Formula; Symmetry; System; lab value; Method; Remark; WF [eV]
NbWMo; Fmm2; (010) surface, 4.5 Å film; -; DFT (PBEsol); -; 4.58
Zr₂TiN₃; I4/mmm, no. 139; (110) surface plane, 4.5 Å thin film; -; r2SCAN meta-GGA; -; 2.38
Heusler FeCo₂Ge; Fm3̄m, no. 225; (110) surface plane, 8.0 Å thin film; -; DFT (PBE); -; 4.54
gamma-molybdenum monocarbide; P6̄m2, no. 187; (112̄0) surface plane, 8.8 Å thin film; MoC (phase not stated): work function = 3.8 eV; DFT (PBEsol); -; 4.34
Co2CSe; Pmn21; (100) surface, 8.3 Å film; -; SCAN; doubtful; 5.33
Nb3V; Pmma; (100) surface, 8.0 Å film; -; r2SCAN meta-GGA; -; 3.55
C40 chromium disilicide; -; (0001) surface plane, 6.4 Å thin film; CrSi2 (P6222): work function = 3.78 eV; DFT (PBE); doubtful; 4.27
HfN; P63mc; (11-20) surface, 5.2 Å film; HfN (Fm-3m): work function = 3.7 eV; DFT (PBE); -; 3.07
1T-cobalt ditelluride; -; 2D slab, thickness of 3 layers; -; DFT-LDA; -; 5.09
B31 nickel monosilicide; -; (001) surface plane, 11.2 Å thin film; NiSi (Pnma): work function = 4.84 eV; DFT (PBEsol); -; 4.53
θ-Al₂Cu; -; (101) surface plane, 9.4 Å thin film; -; DFT (PBEsol); -; 4.59
columbium (Nb); -; (111) surface plane, 17.9 Å thin film; work function = 4.37 eV (single crystal, (111) face, recommended from several methods); DFT (PBEsol); -; 3.94
TlGaSeTe; -; As replacing Te (As_Te) in a sheet, 25% As-doped; -; r2SCAN meta-GGA; doubtful: the smearing may have much effect on the result; 5.25
TiMoPt2Ni2; Cm; (010) surface, 5.5 Å film; -; r2SCAN meta-GGA; -; 4.40
Nb2W2MoS10; -; sheet; -; DFT (PBEsol); -; 5.86
yttrium monochloride (YCl); R3̄m, no. 166; 2D slab, 1L; -; DFT-LDA; -; 5.03
tantalum monophosphide (TaP); P6̄m2, no. 187; (112̄0) surface plane, 6.6 Å thin film; -; DFT (PBEsol); -; 4.28
TaWSi₄; -; (010) surface slab, t_film ≈ 8 Å, surface ∥ parent {001}_tet, Ge replacing the outermost Si; -; DFT (PBEsol); -; 4.27
MnNi₂Ge₂; Cmcm, no. 63; (001) surface plane, 4.8 Å thin film; -; r2SCAN meta-GGA; doubtful; 5.00
VTaC₂; P4/mmm, no. 123; (110) surface plane, 6.5 Å thin film; -; r2SCAN+SOC; -; 3.73
Th; Fm-3m; (110) surface, 8.8 Å film; Th (fcc (α-Th), Fm-3m): work function = 3.4 eV; r2SCAN meta-GGA; -; 2.86
WMoGeSi3; Amm2; (010) surface, 4.6 Å film; -; DFT (PBE); -; 4.37
ThRhSi₃; I4mm, no. 107; (100) surface plane, 4.2 Å thin film; -; r2SCAN+SOC; -; 4.38
rock-salt stannous selenide; Fm3̄m, no. 225; (110) surface plane, 18.9 Å thin film; SnSe (Pnma): work function = 3.9 eV; DFT (PBE); -; 4.11
TiNiSi₄; R3̄m, no. 166; (112̄0) surface plane, 5.5 Å thin film; -; r2SCAN meta-GGA; -; 4.73
nickeline (NiAs); P63/mmc; (11-20) surface, 3.6 Å film; -; DFT-LDA; -; 4.82
Ga₂AlAsSb₂; -; (010) surface slab, t_film ≈ 9 Å, surface ∥ parent {100}_tet, N replacing the outermost As; -; DFT (PBE); -; 4.55
NiCuSi; F-43m; (110) surface, 9.5 Å film; -; revPBE; -; 4.31
copper (Cu); -; (110) surface plane, 6.3 Å thin film; work function = 4.7 eV (fcc, (110) face); PBEsol+D3(BJ); -; 4.47
LaCu₂Si₂; I4/mmm, no. 139; (100) surface plane, 8.2 Å thin film; -; rSCAN; -; 3.97
Li₇Sn₂; Cmmm, no. 65; (100) surface plane, 9.7 Å thin film; -; DFT (PBEsol); -; 2.86
NbW₂; I4/mmm, no. 139; (001) surface plane, 14.5 Å thin film; -; DFT (PBEsol); -; 4.16